| Crystal | System | Functional | Remark | Result |
|---|---|---|---|---|
| initially bare RuO$_{2}$(110) after substitution of 0.9 O per nm², each by 2 Cl | simulation cell with a 1.18 nm² cross-section parallel to the surface | rev-vdW-DF2//r2SCAN+rVV10 | - | work function 6.16 eV; ΔWF vs. unmodified surface 0.39 eV |
| an adlayer of NH3 on N/Ti-terminated TiN(100) | 1.07 nm² cell | rev-vdW-DF2 | - | work function at a coverage of 7.5 per nm² 2.44 eV; q$_{Bader}$ per adsorbate (average, 7.5 nm⁻²) -0.12 e; work function at a coverage of 11.2 per nm² 2.27 eV; q$_{Bader}$ per adsorbate (average, 11.2 nm⁻²) -0.06 e |
| atomic Cl adlayer on Si-terminated C49-TiSi$_{2}$(021) (a < c < b) | 1.36 nm² of surface per periodic cell | rev-vdW-DF2 | the surface itself rearranges | work function at a coverage of 8.8 per nm² 5.58 eV; q$_{Bader}$ per adsorbate (average, 8.8 nm⁻²) -0.70 e |
| an adlayer of CH3O on N-terminated ε-TaN(10-11) | 1.12 nm² cell | rev-vdW-DF2 | - | work function at a coverage of 5.4 per nm² 3.39 eV; q$_{Bader}$ per adsorbate (average, 5.4 nm⁻²) -0.59 e; work function at a coverage of 6.3 per nm² 3.41 eV; q$_{Bader}$ per adsorbate (average, 6.3 nm⁻²) -0.60 e; work function at a coverage of 7.1 per nm² 3.22 eV; q$_{Bader}$ per adsorbate (average, 7.1 nm⁻²) -0.61 e |